Simulation summary

r2SCAN+rVV10 predicts that EtOH adsorbed on hydroxylated tetragonal SrTiO3(001), SrO-ended, with 3.3 OH that bridge two Sr and 3.3 lattice OH per nm² (coverage 0.83 per nm², intact) (remark: the real surface's reconstruction is left out; the surface is metastable, as it has a lower form; at best metastable, as a reacted form is lower in r2SCAN+rVV10) has an adsorption-induced deformation energy of the surface of 0.22 eV, an adsorbate deformation energy of 0.06 eV, an adsorbate-surface interaction energy relative to the deformed fragments of -1.41 eV and an E$_c$^nl contribution to E$_{ads}$ of -0.26 eV.
r2SCAN+rVV10 predicts that O2 adsorbed on amorphous Si3N4 with 4.3 F and 4.3 NH per nm² (coverage 0.86 per nm², intact) (remark: one small patch, and a learned potential made the glass; the surface is metastable, as it has a lower form; at best metastable, as a reacted form is lower in r2SCAN+rVV10) has an adsorption-induced deformation energy of the surface of 0.00 eV, an adsorbate deformation energy of 0.00 eV, an adsorbate-surface interaction energy relative to the deformed fragments of -0.20 eV, an E$_c$^nl contribution to E$_{ads}$ of -0.12 eV, a ΔZPVE upon adsorption of 0.02 eV and a harmonic wavenumber of the highest-frequency adsorbate mode of 1618 cm^-1.
r2SCAN+rVV10 predicts that SiMe4 adsorbed on fluorinated anatase TiO2(101), with 5.2 terminal F and 5.2 bridging F per nm² (coverage 0.86 per nm², intact) has an adsorption-induced deformation energy of the surface of 0.00 eV, an adsorbate deformation energy of 0.00 eV, an adsorbate-surface interaction energy relative to the deformed fragments of -0.35 eV and an E$_c$^nl contribution to E$_{ads}$ of -0.28 eV.
r2SCAN+rVV10 predicts that MgCp2 adsorbed on Ge(100)-(2×1), with one OH and one H on each dimer, and every OH on the same side of the row (coverage 0.78 per nm², intact) (remark: partly dissociated, with a bond stretched by over 18%) has an adsorption-induced deformation energy of the surface of 0.52 eV, an adsorbate deformation energy of 1.61 eV, an adsorbate-surface interaction energy relative to the deformed fragments of -3.12 eV and an E$_c$^nl contribution to E$_{ads}$ of -0.61 eV.
r2SCAN+rVV10 predicts that iPrOH adsorbed on bare GaN(10-10) (coverage 1.01 per nm², intact) (remark: at best metastable, as a reacted form is lower in r2SCAN+rVV10) has an adsorption-induced deformation energy of the surface of 0.26 eV, an adsorbate deformation energy of 0.29 eV, an adsorbate-surface interaction energy relative to the deformed fragments of -2.37 eV and an E$_c$^nl contribution to E$_{ads}$ of -0.32 eV.
r2SCAN+rVV10 predicts that XeF$_2$ on hydroxyl-covered wurtzite ZnO(0001), bridging OH density 5.6 nm⁻² (coverage 0.92 per nm², intact) (remark: the slab has an unscreened polarization field; at best metastable, as a reacted form is lower in r2SCAN+rVV10) has an adsorption-induced deformation energy of the surface of 0.04 eV, an adsorbate deformation energy of 0.02 eV, an adsorbate-surface interaction energy relative to the deformed fragments of -0.56 eV, an E$_c$^nl contribution to E$_{ads}$ of -0.21 eV, a ΔZPVE upon adsorption of 0.01 eV and a harmonic wavenumber of the highest-frequency adsorbate mode of 517 cm^-1.
r2SCAN+rVV10 gives SiH$_3$(NiPr$_2$) adsorbed on the hydroxylated bixbyite In$_2$O$_3$ (111) surface (3.4 bridging OH nm⁻²) (coverage 0.56 per nm², intact) (remark: at best metastable, as a reacted form is lower in r2SCAN+rVV10; a bond of the surface opens) an adsorption-induced deformation energy of the surface of 0.94 eV, an adsorbate deformation energy of 1.68 eV, an adsorbate-surface interaction energy relative to the deformed fragments of -3.72 eV and an E$_c$^nl contribution to E$_{ads}$ of -0.53 eV.
r2SCAN+rVV10 gives HBr on copper (100) covered by half a monolayer of Cl in fourfold hollow sites (c(2×2) overlayer) (coverage 0.99 per nm², intact) an adsorption-induced deformation energy of the surface of 0.00 eV, an adsorbate deformation energy of 0.00 eV, an adsorbate-surface interaction energy relative to the deformed fragments of -0.18 eV, an E$_c$^nl contribution to E$_{ads}$ of -0.11 eV, a ΔZPVE upon adsorption of 0.02 eV and a harmonic wavenumber of the highest-frequency adsorbate mode of 2560 cm^-1.
r2SCAN+rVV10 predicts that SiH2(NEt2)2 adsorbed on 4H-SiC(0001), with one H on each top Si atom (coverage 0.64 per nm², intact) has an adsorption-induced deformation energy of the surface of 0.00 eV, an adsorbate deformation energy of 0.01 eV, an adsorbate-surface interaction energy relative to the deformed fragments of -0.50 eV and an E$_c$^nl contribution to E$_{ads}$ of -0.43 eV.
r2SCAN+rVV10 predicts that MeOH adsorbed on hydroxylated monoclinic ZrO2(001), with 7.5 bridging OH per nm² (coverage 0.93 per nm², intact) has an adsorption-induced deformation energy of the surface of 0.29 eV, an adsorbate deformation energy of 0.03 eV, an adsorbate-surface interaction energy relative to the deformed fragments of -1.40 eV, an E$_c$^nl contribution to E$_{ads}$ of -0.22 eV, a ΔZPVE upon adsorption of 0.08 eV and a harmonic wavenumber of the highest-frequency adsorbate mode of 3352 cm^-1.
r2SCAN+rVV10 gives α-cristobalite SiO$_2$(101) with 4.9 F per nm² and adsorbed C$_2$H$_4$ (coverage 0.61 per nm², intact) an adsorption-induced deformation energy of the surface of 0.01 eV, an adsorbate deformation energy of 0.00 eV, an adsorbate-surface interaction energy relative to the deformed fragments of -0.27 eV, an E$_c$^nl contribution to E$_{ads}$ of -0.14 eV, a ΔZPVE upon adsorption of 0.03 eV and a harmonic wavenumber of the highest-frequency adsorbate mode of 3222 cm^-1.
r2SCAN+rVV10 gives GaMe3 adsorbed on bare α-Al2O3(1-102) (coverage 0.82 per nm², intact) an adsorption-induced deformation energy of the surface of 0.47 eV, an adsorbate deformation energy of 0.83 eV, an adsorbate-surface interaction energy relative to the deformed fragments of -3.15 eV and an E$_c$^nl contribution to E$_{ads}$ of -0.46 eV.
r2SCAN+rVV10 gives NH2 adsorbed on bare rutile GeO2(110) (coverage 0.93 per nm², intact) an adsorption-induced deformation energy of the surface of 0.36 eV, an adsorbate deformation energy of 0.14 eV, an adsorbate-surface interaction energy relative to the deformed fragments of -2.20 eV, an E$_c$^nl contribution to E$_{ads}$ of -0.17 eV, a ΔZPVE upon adsorption of 0.14 eV and a harmonic wavenumber of the highest-frequency adsorbate mode of 3517 cm^-1.
r2SCAN+rVV10 gives CO adsorbed on bare Au(111) (coverage 0.86 per nm², intact) (remark: the real surface's reconstruction is left out) an adsorption-induced deformation energy of the surface of 0.08 eV, an adsorbate deformation energy of 0.00 eV, an adsorbate-surface interaction energy relative to the deformed fragments of -0.60 eV, an E$_c$^nl contribution to E$_{ads}$ of -0.18 eV, a ΔZPVE upon adsorption of 0.04 eV and a harmonic wavenumber of the highest-frequency adsorbate mode of 2131 cm^-1.
r2SCAN+rVV10 gives N-(trimethylsilyl)dimethylamine on clean Nb(110) (coverage 0.81 per nm², intact) an adsorption-induced deformation energy of the surface of 0.28 eV, an adsorbate deformation energy of 0.30 eV, an adsorbate-surface interaction energy relative to the deformed fragments of -1.73 eV and an E$_c$^nl contribution to E$_{ads}$ of -0.63 eV.
r2SCAN+rVV10 gives Mo(CO)6 on Si0.5Ge0.5(100) whose Si–Ge dimers carry OH on Si and H on Ge, alternating sides along the row (0.82 intact molecules per nm²) (remark: one random arrangement of the alloy) an adsorption-induced deformation energy of the surface of 0.04 eV, an adsorbate deformation energy of 0.01 eV, an adsorbate-surface interaction energy relative to the deformed fragments of -0.67 eV and an E$_c$^nl contribution to E$_{ads}$ of -0.41 eV.